Computed values

According to PBEsol, MoW3C4 (Cm) has a ρ_calc of 13.21 g/cc, a mean distance to the closest neighbouring atom of 2.122 Å, a lattice parameter along the a axis of 6.041 Å, a unit-cell edge length b of 5.937 Å, a length of lattice vector c of 5.105 Å and a conventional unit cell angle β of 107.3 °. At the r2SCAN level, orthorhombic In4As3Bi (Amm2) shows a wavenumber of the lowest-lying optical phonon at the Brillouin zone centre (negative if imaginary) of 24.52 cm-1. According to PBEsol, orthorhombic Al3W3Nb2TaTi3 (Imm2) has a Debye temperature derived from elastic moduli of 325.2 K. According to MS-B86bl, monoclinic Al2Ni3Co (P2/m) has a density of states within about 0.2 eV of the Fermi energy of 0.528 states/eV per atom, a DOS spin polarization near EF of -13.49 % and a max. atomic spin moment ms of 1.760 μB. At the r2SCAN50 level, monoclinic Ta2MnO6 (C2/m) (using the MnV2O6 cell parameters) shows a magnetic moment per atom of 0.56 μB per atom. At the SOGGA level, BaCo2Ge2 (I4/mmm) shows a density of states within about 0.2 eV of the Fermi energy of 0.404 states/eV per atom. At the HSE06 level, rhombohedral Al4In3As7 (R3m) shows a calculated band-gap energy of 1.47 eV. At the r2SCAN+D3(BJ) level, orthorhombic Mg2SiO4 (Cmc2_1) (at a pressure of 5 GPa) shows a one-third of the trace of the high-frequency dielectric tensor of 3.068 and a long-wavelength index of refraction (isotropic average) of 1.752. As measured, Mg2SiO4 (olivine) at ambient pressure has a refractive index of 1.651 (at 589 nm, mean index).